We ran DFT-LDA on a neutral Pt-on-Ge antisite in Pt5NiGeSi2 [C2] (36-atom cell, from the pure elements) (remark: doubtful: it includes the strain energy of another functional's geometry) and found that its E_form is 1.93 eV.

We ran hybrid DFT (HSE06) on a neutral P vacancy (site 2 of 2) in Ga5N2P2Sb [Cm] (30-atom cell, from the pure elements) (remark: doubtful: it includes the strain energy of another functional's geometry) and found that its E_form is 2.68 eV.

We ran DFT (r2SCAN) on neutral antisite Sc on the Rh sublattice in RhRuNbSc [F-43m, no. 216] (32-atom cell, chemical potentials of the pure elements) and found that its E_form is 1.81 eV.

We ran DFT (PBEsol) on a neutral vacant O site (next to 2 Fe) in GaFe2Sr3O9 [P-3m1, no. 164] (45-atom cell, chemical potentials of the pure elements) and found that its E_form is 1.36 eV.

We ran r2SCAN+rVV10 on neutral antisite P on the Ga sublattice in GaPO2S2 [P1, no. 1] (36-atom cell, chemical potentials of the pure elements) and found that its E_form is 3.07 eV.

When a neutral vacant Se site (site 2 of 5) in Sn2Hf3Se5Te5 [P1, no. 1] (30-atom cell, chemical potentials of the pure elements) is calculated with PET-OMAD-S (machine-learned potential) (remark: doubtful: it includes the strain energy of another functional's geometry), the E_form is 0.45 eV.

We ran r2SCAN+rVV10 on a neutral vacant B site in CoTlB2O6 [R-3, no. 148] (30-atom cell, chemical potentials of the pure elements) (remark: doubtful: it includes the strain energy of another functional's geometry) and found that its E_form is 8.70 eV.

When a neutral C interstitial defect in Mo2V3ZrN6 [P3m1, no. 156] (48-atom cell, chemical potentials of the pure elements) is calculated with r2SCAN+SOC (remark: doubtful: it includes the strain energy of another functional's geometry), the E_form is 4.68 eV.

When a neutral vacant In site (site 1 of 2) in Al3In4As7 [Imm2, no. 44] (28-atom cell, chemical potentials of the pure elements) is calculated with PET-MAD-S 1.6 (machine-learned potential), the E_form is 3.94 eV.

When neutral antisite Ga on the In sublattice (site 1 of 3) in Ga4In3As7 [P1, no. 1] (28-atom cell, chemical potentials of the pure elements) is calculated with DFT (r2SCAN), the E_form is -0.13 eV.

When neutral antisite Sn on the Se sublattice (next to 1 Sn and 2 Te) in a sheet of Sn2TeSe6 (27-atom cell, chemical potentials of the pure elements) is calculated with r2SCAN+D3(BJ), the E_form is 1.07 eV.

We ran DFT (r2SCAN) on a neutral vacant N site (next to 4 Hf and 2 Ta) in TaHf4C3N2 [Cm, no. 8] (30-atom cell, chemical potentials of the pure elements) (remark: doubtful) and found that its E_form is 3.03 eV.

We ran hybrid DFT (HSE06) on a neutral vacant S site in PbInRh3S2 [R-3m, no. 166] (28-atom cell, chemical potentials of the pure elements) (remark: doubtful: it includes the strain energy of another functional's geometry) and found that its E_form is 2.94 eV.

We ran hybrid DFT (HSE06) on a neutral Ca interstitial in Ca3La2 [R-3m] (35-atom cell, Ca-rich) (remark: doubtful: it includes the strain energy of another functional's geometry) and found that its E_form is 2.35 eV.

When a neutral vacant Rh site in RhIr9Fe2 [P4/mmm, no. 123] (48-atom cell, chemical potentials of the pure elements) is calculated with MS0 (remark: doubtful: it includes the strain energy of another functional's geometry), the E_form is 2.28 eV.

When a neutral Mg self-interstitial in GaMg6O8 [Fm-3m, no. 225] (30-atom cell, chemical potentials of the pure elements) is calculated with DFT-LDA (remark: doubtful: it includes the strain energy of another functional's geometry), the E_form is -8.46 eV.